Computed values

Task: estimate the r²SCAN+rVV10 result for the tetragonal GeIn2MgN4(110) surface in I-42m.
Answer: χ (semilocal DFT) 4.36 eV and ionization energy (IE) calculated with a semilocal XC functional 5.71 eV

Task: estimate the r²SCAN+rVV10 result for the (10-1) surface of triclinic lithium aluminum molybdate (LiAlMo2O8) in P-1 (remark: about 0.6 eV more on a face of like energy).
Answer: χ (semilocal DFT) 4.45 eV and ionization energy (IE) calculated with a semilocal XC functional 8.39 eV

Q: What does r²SCAN+rVV10 give for the (11-20) surface of CdGa4As4S in R3m?
A: The χ (semilocal DFT) is 4.09 eV and the ionization energy (IE) calculated with a semilocal XC functional is 5.16 eV.

Task: estimate the r²SCAN+rVV10 result for the (10-2) surface of GdTa3O9 in P21/m.
Answer: χ (semilocal DFT) 4.06 eV and ionization energy (IE) calculated with a semilocal XC functional 7.94 eV

Task: estimate the r²SCAN+rVV10 result for the rhombohedral La4O12Ti3(0001) surface in R-3.
Answer: χ (semilocal DFT) 2.06 eV and ionization energy (IE) calculated with a semilocal XC functional 5.48 eV

Q: What does r²SCAN+rVV10 give for the trigonal F6LiPbRb(10-10) surface in P-31c?
A: The χ (semilocal DFT) is 4.68 eV and the ionization energy (IE) calculated with a semilocal XC functional is 9.10 eV.

Q: What does r²SCAN+rVV10 give for the rhombohedral AlBiO3(11-20) surface (remark: a learned potential puts a cut that couldn't be used 0.36 J/m² lower)?
A: The χ (semilocal DFT) is 3.00 eV and the ionization energy (IE) calculated with a semilocal XC functional is 6.43 eV.

Task: estimate the r²SCAN+rVV10 result for the (11-20) surface of HgCd4S5 in R3m.
Answer: χ (semilocal DFT) 5.15 eV and ionization energy (IE) calculated with a semilocal XC functional 6.07 eV

Q: What does r²SCAN+rVV10 give for the monoclinic LaSiTe3(011) surface in P21/c?
A: The χ (semilocal DFT) is 3.41 eV and the ionization energy (IE) calculated with a semilocal XC functional is 5.07 eV.

Task: estimate the r²SCAN+rVV10 result for the (01-12) surface of MgSnF6 in R-3.
Answer: χ (semilocal DFT) 5.07 eV and ionization energy (IE) calculated with a semilocal XC functional 11.38 eV

Q: What does r²SCAN+rVV10 give for the tetragonal O6Sc2Sr3(001) surface in I4/mmm (remark: about 0.5 eV more on a face of like energy)?
A: The χ (semilocal DFT) is 1.70 eV and the ionization energy (IE) calculated with a semilocal XC functional is 4.67 eV.

Q: What does r²SCAN+rVV10 give for the orthorhombic GdNO3(100) surface in Aem2?
A: The χ (semilocal DFT) is 4.47 eV and the ionization energy (IE) calculated with a semilocal XC functional is 7.04 eV.

Task: estimate the r2SCAN meta-GGA result for the monoclinic CaH5Sc(111) surface in C2/c.
Answer: χ (semilocal DFT) 3.64 eV and ionization energy (IE) calculated with a semilocal XC functional 5.10 eV